Crystal; System; Method; Remark; Result
amorphous Ga-Zn oxide (Ga:Zn = 5:1); "O atom (bonded to 3 Ga; 3.60 Å from the defect) at an O vacancy (charge 0; the missing O was bonded to 3 Ga and 1 Zn; nearest metals Ga at 1.6 Å, Ga at 1.8 Å, Ga at 2.1 Å, Zn at 2.7 Å and Ga at 3.5 Å)"; HSE06 on r2SCAN geometries; "such values missed their lab check; a learned potential made the glass"; quadrupole coupling C_Q of ¹⁷O 5.98 MHz
amorphous In-Ga oxide (In:Ga = 2:1); "O atom (bonded to 3 In; 3.76 Å from the defect) at interstitial H (charge +1; as a hydroxyl; nearest metals In at 2.3 Å, Ga at 2.4 Å, Ga at 2.7 Å, In at 3.0 Å and In at 3.2 Å)"; HSE06 on r2SCAN geometries; "such values missed their lab check; a learned potential made the glass"; quadrupole coupling C_Q of ¹⁷O 2.77 MHz
amorphous ternary oxide containing indium and gallium in a mole ratio of 1 to 2; O atom (bonded to 2 In and 1 Ga at 1.84 to 2.30 Å), pristine, quenched model 4; LAK on r2SCAN geometries; "such values missed their lab check; a learned potential made the glass"; quadrupole coupling C_Q of ¹⁷O -3.66 MHz
amorphous In-Zn oxide (In:Zn = 5:1); "O atom (bonded to 3 In and 1 Zn; 2.64 Å from the defect) at interstitial H (charge -1; as H on metal; nearest metals Zn at 1.7 Å, In at 2.0 Å, Zn at 2.5 Å, Zn at 3.2 Å and In at 3.3 Å)"; r²SCAN; "such values missed their lab check; a learned potential made the glass; usually not the lowest form at this charge"; "quadrupole coupling C_Q of ¹⁷O -1.51 MHz; field-gradient asymmetry η 0.88"